First-principles data

Within PBEsol, CaCd2SSe2 (space group Imm2) (remark: without LO-TO splitting) is found to have an ω_max(Γ) of 280 cm-1.
Within PBEsol, Mg2Zn5S7 (space group R3m) is found to have a directionally averaged hole effective mass (harmonic mean) of 0.534 m0.